Task: estimate the r2SCAN+SOC result for a Sn_Sb center (3-fold site) in BaSb₃ (space group C2/m) (1 in 24) (remark: doubtful: it includes the strain energy of another functional's geometry).
Answer: energy of substitution 0.03 eV

Task: estimate the hybrid DFT (HSE06) result for a neutral Cu_Si center in Ba₃Cu₃Si₂ (space group R-3m) (32-atom cell, from the pure elements) (remark: doubtful: it includes the strain energy of another functional's geometry).
Answer: energy of formation 2.08 eV

Q: What does DFT (r2SCAN) give for an O₃VZn(001) slab (space group Pnma) (10.1 Å film)?
A: The surface energy is 1.12 J/m^2.

Task: estimate the BEEF-vdW result for RhPSe (space group P213).
Answer: formation enthalpy -0.58 eV/atom

Task: estimate the DFT (PBEsol) result for a Be_Al center in Al₂O₄Zn spinel (1 in 8) (remark: doubtful: the moment doesn't fit the electron count, so bands are partly filled on this k-mesh).
Answer: total spin magnetic moment of the cell 0.532 Bohr magnetons and max. atomic spin moment m_s 0.052 Bohr magnetons

Task: estimate the DFT (r2SCAN) result for a neutral Ag_Cd center in AgCdKS₂ (space group P2/c) (30-atom cell).
Answer: total spin magnetic moment of the cell 1 Bohr magnetons and max. atomic spin moment m_s 0.196 Bohr magnetons

Q: What does DFT (PBEsol) give for t-O₂Zr?
A: The theoretical largest eigenvalue gap in the neighborhood of the Fermi level is 3.977 eV and the theoretical electronic gap between occupied and empty levels is 3.977 eV.
In the lab, it shows a band gap of 5.8 eV (tetragonal).

Task: estimate the rVV10 result for an As_S center (site 2 of 3) in Ge₈S₃Se₅ (space group Pm) (1 in 6).
Answer: theoretical largest eigenvalue gap in the neighborhood of the Fermi level 0.442 eV and theoretical electronic gap between occupied and empty levels 0.000 eV

Q: What does DFT (PBEsol) give for a F₆NaRb₂Ru(110) slab (space group Fm-3m) (6.0 Å film)?
A: The surface energy is 0.41 J/m^2.

Task: estimate the DFT (PBEsol) result for a neutral Cu interstitial in NaSr3RuO6 (space group R-3c) (44-atom cell) (remark: not the ground state).
Answer: total spin magnetic moment of the cell 11 Bohr magnetons and max. atomic spin moment m_s 1.510 Bohr magnetons

Q: What does DFT (r2SCAN) give for Pb substituting for Cu in La2Cu2O5 (space group Pbam) (1 in 8)?
A: The lattice constant a is 5.630 Å, the lattice constant b is 10.58 Å, the unit-cell parameter c is 3.880 Å, the mean dopant–neighbour distance over the 4 closest atoms is 2.252 Å and the ΔV/V (per-atom volumes) is 3.829 %.

Q: What does DFT-LDA give for a neutral V_Sr center in Pb₂SnSrTe₄ (space group P4/mmm) (32-atom cell, from the pure elements) (remark: doubtful: it includes the strain energy of another functional's geometry)?
A: The energy of formation is 5.20 eV.

Q: What does hybrid DFT (HSE06) give for a Ga_Al center in AlMnSi (space group Pnma) (1 in 8)?
A: The lattice constant a is 5.992 Å, the lattice constant b is 3.009 Å, the unit-cell parameter c is 7.816 Å, the mean dopant–neighbour distance over the 14 closest atoms is 2.667 Å and the ΔV/V (per-atom volumes) is 0.221 %.

Q: What does DFT (r2SCAN) give for GaIn₃N₅Sc (space group Imm2)?
A: The directionally averaged hole effective mass (harmonic mean) is 0.658 m₀.

Q: What does PET-MAD-S 1.6 (machine-learned potential) give for As₃GeLiSi (space group Cc)?
A: The compression modulus is 49 GPa.

Q: What does DFT (PBEsol) give for Co₄FeNi₄ (space group I4/mmm)?
A: The lowest zone-centre optic mode frequency (negative when imaginary) is 183.3 cm^-1.